First-principles data

In2AlNSb2 (P3m1), at 4 GPa by r2SCAN => theoretical energy gap 0.00 eV